Calculated properties

| Crystal | Space group | Case | Functional | Remark | Isotropic hyperfine parameter A_iso of chlorine-35 [MHz] | A_aniso(³⁵Cl) (A∥ = A_iso + 2A_aniso) [MHz] |
|---|---|---|---|---|---|---|
| 4H-silicon carbide | - | Cl_C–Mg_Si center, 4H polytype, charge 0, spin 1/2, on the hexagonal site of C and the quasi-cubic site of Si, about C1 symmetry, nucleus: Cl with 3 Si at 2.21 to 2.47 Å and 1 Mg at 2.32 Å, part of the defect, 2.47 Å from the atom with the most spin | DFT-HSE06 | the isotropic part lacks core polarization; in a test radical the isotropic part was over 25% off the all-electron value | 50.8 | 1.60 |
| alpha-Al2O3 | R-3c | Cl on O's site next to Zr on Al's site, charge +1, spin 1/2, about C1 symmetry, nucleus: Cl with 3 Al at 2.13 to 2.27 Å and 1 Zr at 2.39 Å, part of the defect, 2.39 Å from the atom with the most spin | PBEsol on HSE06 geometries | the isotropic part lacks core polarization; in a test radical the isotropic part was over 25% off the all-electron value | 0.18 | 1.17 |